First-principles data

* Al1 C1 O1 W1 in P3m1, trigonal, lattice fixed to that of AlWCN: r2SCAN meta-GGA average DOS within approximately ±0.2 eV of the Fermi level 0.515 states/eV per atom, Fermi velocity averaged over the Fermi surface 2.593 10⁵ m/s
* Mo5 N6 Ta1 in C2/m, monoclinic, under an applied pressure of 6 GPa: DFT (PBE) average DOS within approximately ±0.4 eV of the Fermi level 0.440 states/eV per atom
* delafossite CuAlO2 in R-3m, +0.8% biaxial strain in the (0001) plane: WC average electron effective mass 0.64 m₀
* In1 S3 Sb1, sheet, lattice fixed to that of BiSbS₃: rSCAN (remark: doubtful) conduction band minimum below the vacuum level 5.50 eV
* Cl1 Li1 O6 Pt1 in P312, trigonal: DFT (PBEsol) computed bandgap 0.87 eV
* Al2 B1 Ga1 In1 N5 in R3m, rhombohedral: DFT (PBEsol) E_form -0.65 eV/atom
* W2S3Te in Pmn21: vdW-DF2 mh* (harmonic average over directions) 0.924 m₀
* ordered Cd₀.₅Zn₀.₅Se₀.₇₅Te₀.₂₅ in Pm, monoclinic: PET-OMAD-S (machine-learned potential) bulk modulus B 52 GPa